Simulation summary

According to PET-OMat-S (machine-learned potential), a sheet of SnGeCr2Te6 (remark: doubtful: the cell and its end members may not have kept one structure) has an enthalpy of mixing from the two-dimensional end members GeCrTe3 and SnCrTe3 of the same structure type of 3.600 meV/atom.